Simulation summary

Compound	Symmetry	System	Functional	Mean distance to the nearest neighbour [Å]	Distance between the film's outermost nuclei [Å]	Shortest distance between two atoms [Å]
orthorhombic TiPtGe2	Pmc2_1	(110) surface, 8.9 Å film	r2SCAN	2.511	7.960	2.450